First-principles data

1. cubic yttrium(III) oxide, defect pair of a substitutional N impurity at the O site and a vacancy on the Y sublattice, charge -3, spin 1/2, on the Y site with 6 O at a mean 2.28 Å, about C1 symmetry, nucleus: Y with 1 N at 2.22 Å and 5 O at 2.27 to 2.36 Å, 2.22 Å from the atom with the most spin: HSE06 hybrid DFT (remark: the isotropic part lacks core polarization) isotropic hyperfine constant a of yttrium-89 6.49 MHz, ⁸⁹Y uniaxial hyperfine constant (A∥ − a<sub>iso</sub>)/2 -1.31 MHz